compound  space group  case  method  remark  calculated band-gap energy [eV]
BaSr₂CaSb₂O  I4mm  -  DFT-HSE06  -  1.5
PdPtSb2  P-3m1  (10-10) surface, 14.3 Å film  DFT (LDA)  -  0.0
MgHg₂S₃  Imm2  (010) surface, 18.4 Å thin film  HISS  -  2.2
Rb₂Au₂SeTe  Amm2  (010) surface, 14.0 Å thin film  HSEsol  doubtful: the cells may differ in a second way, such as a distortion that only some of them made, so their differences needn't come from the stated change  2.5
double perovskite MgLa₂IrO₆  -  (010) surface, 11.2 Å thin film  DFT-HSE06  -  1.5
Mg₂AgGaSe₄  I-42m  -  r2SCAN+rVV10  -  2.0
InAlGa₂P₃As  Pm  -  evGW0@PBEsol  -  1.9
Ta₅NbW₆  Immm  (001) surface, 13.6 Å thin film  DFT-PBEsol  -  0.0